First-principles data

F-atom loss on electron ionization of gaseous ZrFCl3 (products: ZrCl3⁺ + F + 2 e⁻)
functional: CCSD(T)//ωB97X-D3(BJ)
remark: not checked against measurements
thermochemical threshold Eth(0 K): 14.41 eV

O-atom loss on electron ionization of gaseous RuO3F (products: RuO2F⁺ + O + 2 e⁻)
functional: r2SCAN-D4//ωB97X-D3(BJ)
remark: not checked against measurements; the double hybrid and the other functionals disagree; a ground state's spin is unsure
thermochemical threshold Eth(0 K): 14.44 eV

gas-phase dissociative electron attachment e⁻ + CpH → Cp + H⁻, parent molecule: cyclopentadiene
functional: B2GP-PLYP-D3(BJ)//ωB97X-D3(BJ)
remark: not checked against measurements
thermochemical threshold Eth(0 K): 2.90 eV

SiH2⁻ production from Si2H4 by gas-phase dissociative attachment (neutral fragment SiH2), parent molecule: disilene
functional: CCSD(T)//ωB97X-D3(BJ)
remark: not checked against measurements
thermochemical threshold Eth(0 K): 1.49 eV

the gas-phase dissociative electron attachment e⁻ + SiMe(OSiH3) → SiMe + SiH3O⁻
functional: r2SCAN-D4//ωB97X-D3(BJ)
remark: not checked against measurements
thermochemical threshold Eth(0 K): 2.06 eV

gas-phase dissociative electron attachment e⁻ + SiF3(SMe) → SiF2(SMe)⁻ + F
functional: PBE0-D3(BJ)//ωB97X-D3(BJ)
remark: not checked against measurements
thermochemical threshold Eth(0 K): 4.50 eV

gas-phase ion-pair formation e⁻ + TaCl5(SMe2) → TaCl5⁻ + Me2S⁺ + e⁻
functional: r2SCAN-D4//ωB97X-D3(BJ)
remark: not checked against measurements
thermochemical threshold Eth(0 K): 6.94 eV

reaction AlF2Cl(g) + e⁻ → AlF2(g) + Cl⁻(g)
functional: ωB97M-V//ωB97X-D3(BJ)
remark: not checked against measurements
thermochemical threshold Eth(0 K): 1.46 eV

gas-phase dissociative ionization e⁻ + HfEt(NMe2)3 → Hf(NMe2)3 + C2H5⁺ + 2 e⁻
functional: B2GP-PLYP-D3(BJ)//ωB97X-D3(BJ)
remark: not checked against measurements
thermochemical threshold Eth(0 K): 11.31 eV

gas-phase electron-impact dissociative ionization HfHF3 + e⁻ → F⁺ + HfHF2 + 2e⁻
functional: CCSD(T)//ωB97X-D3(BJ)
remark: not checked against measurements
thermochemical threshold Eth(0 K): 24.48 eV

O-atom loss on electron ionization of gaseous SO2 (products: SO⁺ + O + 2 e⁻)
functional: ωB97M-V//ωB97X-D3(BJ)
remark: not checked against measurements
thermochemical threshold Eth(0 K): 15.82 eV

the gas-phase ion-pair formation e⁻ + AsO(OH) → AsO⁺ + OH⁻ + e⁻
functional: ωB97M-V//ωB97X-D3(BJ)
remark: not checked against measurements
thermochemical threshold Eth(0 K): 10.56 eV